First-principles data

crystal & symmetry & case & theory & remark & result \\
\hline
CuAl$_2$ & No. 140 & random distribution of interstitial fluorine, 11.9 defects per 100 lattice sites & PBEsol & a cell changed shape, which a film might not allow & shortest distance from F to the nearest F 4.27 Å; shortest distance from F to the nearest Cu 3.18 Å; shortest distance from F to the nearest Al 1.78 Å; shortest distance from Cu to the nearest Cu 2.48 Å; shortest distance from Cu to the nearest Al 2.46 Å; shortest distance from Al to the nearest Al 2.63 Å \\
NiAl & No. 221 & randomly distributed F_Ni substitutional defects, 2.8 defects per 100 lattice sites, i.e. 6% of the Ni sublattice & PBEsol & many defects may have changed form on relaxing & shortest distance from F to the nearest F 2.20 Å; shortest distance from F to the nearest Ni 2.41 Å; shortest distance from F to the nearest Al 1.87 Å; shortest distance from Ni to the nearest Ni 2.68 Å; shortest distance from Ni to the nearest Al 2.34 Å; shortest distance from Al to the nearest Al 2.71 Å \\